Calculations on InCoRbF6 (Imma, #74) with PBE+U yield a largest spin moment on one atom of 2.790 μB.
With HSE06 hybrid DFT, we obtain for manganese(II) oxide (R-3m, #166) a largest spin moment on one atom of 4.255 μB. In experiments on it, the ordered moment is 4.45 μB (AF rB1 (rhombohedrally distorted B1), for Mn).
Calculations on CoRh3Li4O8 (P-1, #2) with r2SCAN meta-GGA yield a largest spin moment on one atom of 2.790 μB.
Calculations on Co2CaK2F8 (R-3m, #166) with PBE+U yield a largest spin moment on one atom of 2.750 μB.
Calculations on manganese selenide (R-3m, #166) (at 6 GPa) with LAK yield a largest spin moment on one atom of 4.305 μB.
Calculations on FeHfAs (Pnma, #62) with DFT (PBE) yield a largest spin moment on one atom of 0.440 μB.
With HSE06 hybrid DFT, we obtain for a free-standing 2D crystal of cobalt(II) bromide (+3% biaxial strain in its plane) a largest spin moment on one atom of 2.637 μB.
Calculations on sodium ferrite (C2/m, #12) (-1% biaxial strain in the (100) plane) with SCAN yield a largest spin moment on one atom of 4.077 μB. Experimentally, unstrained NaFeO2 (β, Pna21) has an ordered moment of 4.2 μB (for Fe, 290 K).
Calculations on MnCoGeSi (P21) (+2% biaxial strain in the (001) plane) with DFT (PBEsol) (remark: doubtful) yield a largest spin moment on one atom of 1.474 μB, an energy relative to the unstrained cell of 8.477 meV/atom and a mean in-plane stress, positive in tension of 6.184 GPa.
Calculations on FeNiLuO4 (R3m, #160) (+3.6% biaxial strain in the (0001) plane, other dimensions held) with DFT (PBE) yield a largest spin moment on one atom of 3.756 μB and a mean in-plane stress, positive in tension of 8.639 GPa.
Calculations on nickel chromate (Cmcm, #63) (-0.5% uniaxial strain along [100]) with r2SCAN meta-GGA yield a largest spin moment on one atom of 1.584 μB, an energy relative to the unstrained cell of 0.182 meV/atom and a uniaxial stress, positive in tension of -0.947 GPa.
Calculations on NiMnF4 (Cmmm, #65) (+2% biaxial strain in the (001) plane) with DFT (PBEsol) yield a largest spin moment on one atom of 4.432 μB, an energy relative to the unstrained cell of 3.470 meV/atom and a mean in-plane stress, positive in tension of 2.774 GPa.